Simulation summary

Compound	System	Method	Remark	Hirshfeld moment on Cs [μB]	net magnetic moment (spin) [μB]
one Cs atom on free-standing pristine monolayer 1T-HfS2	where it lands	r2SCAN+rVV10	the spin state depends on the k-mesh	0.00	1